Computed values

| formula | symmetry | case | method | remark | result |
|---|---|---|---|---|---|
| Ca3Mg4La | P4/mmm | - | r2SCAN+SOC | - | density of electronic states g(E) within roughly 0.2 eV on either side of the Fermi level 0.963 states/eV per atom |
| Zr2PtNi2 | P4/mbm | - | r2SCAN | - | density of electronic states g(E) within roughly 0.2 eV on either side of the Fermi level 0.671 states/eV per atom |
| Ta2Rh | I4/mcm | - | v2-sregTM | - | density of electronic states g(E) within roughly 0.2 eV on either side of the Fermi level 0.734 states/eV per atom |
| Nb2TiMoC4 | I-4m2 | (100) surface, 4.4 Å thick | r2SCAN+D3(BJ)-ATM | doubtful | density of electronic states g(E) within roughly 0.2 eV on either side of the Fermi level 0.344 states/eV per atom |
| Pt4Ag | I4/m | - | HISS+SOC | - | density of electronic states g(E) within roughly 0.2 eV on either side of the Fermi level 0.572 states/eV per atom |
| ordered Zr0.4Ti0.6N | Immm | (010) surface, 6.6 Å thick | HSE06 | doubtful | density of electronic states g(E) within roughly 0.2 eV on either side of the Fermi level 0.341 states/eV per atom |
| SrMg2SnSi | I4mm | (100) surface, 6.9 Å thick | v2-sregTM | - | density of electronic states g(E) within roughly 0.2 eV on either side of the Fermi level 0.535 states/eV per atom |
| Y3CBi | P4/mbm | (101) surface, 7.9 Å thick | vdW-DF-C09 | - | density of electronic states g(E) within roughly 0.2 eV on either side of the Fermi level 0.796 states/eV per atom |
| LaRuNAs | P4/nmm | (100) surface, 4.0 Å thick | r2SCAN+SOC | - | density of electronic states g(E) within roughly 0.2 eV on either side of the Fermi level 0.631 states/eV per atom |
| MnFe2Co | - | (11-20)-oriented slab, ca. 7 Å thick | r2SCAN | - | density of electronic states g(E) within roughly 0.2 eV on either side of the Fermi level 1.002 states/eV per atom; spin polarization near EF -39.39 %; maximum atom-resolved spin moment 3.666 μB |
| ZrRuCoGa | F-43m | (110) surface, 6.5 Å thick | HSE06 | doubtful | density of electronic states g(E) within roughly 0.2 eV on either side of the Fermi level 0.448 states/eV per atom |
| ordered LaIn0.5Ga0.5 | P4/mmm | (110) surface, 10.7 Å thick | PBEsol+D3(BJ) | - | density of electronic states g(E) within roughly 0.2 eV on either side of the Fermi level 0.955 states/eV per atom |